Simulation summary

Task: estimate the r2SCAN meta-GGA result for Sc3As2S (Immm) (-3% biaxial strain in the (100) plane, other dimensions held).
Answer: strain energy per atom 27.53 meV per atom and mean biaxial stress (tension positive) -8.059 GPa

Q: What does HSE06 hybrid DFT give for rhombohedral Lu₂PtAl₃ (R3̄m) (in the unit cell of La₂PtAl₃)?
A: The N(E) within ~0.2 eV of E_F is 0.515 states/eV per atom.